[LAK on r²SCAN geometries] In-Zn-O in the amorphous phase (In:Zn at. ratio 1:5), Zn atom (bonded to 4 O; 3.18 Å from the defect) at interstitial H (charge +1; as a hydroxyl; nearest metals Zn at 2.3 Å, Zn at 2.4 Å, Zn at 2.6 Å, Zn at 2.7 Å and Zn at 2.8 Å) (remark: such values missed their lab check; a learned potential made the glass; includes a lasting rearrangement of the glass; the sign means little, as η is near 1): quadrupole coupling C_Q of ⁶⁷Zn = 15.5 MHz
[DFT-r2SCAN] In-Zn-O in the amorphous phase (In:Zn at. ratio 1:2), Zn atom (bonded to 5 O at 1.89 to 2.40 Å), defect-free, melt-quenched sample 4 (remark: such values missed their lab check; a learned potential made the glass): quadrupole coupling C_Q of ⁶⁷Zn = -28.7 MHz, field-gradient asymmetry η = 0.50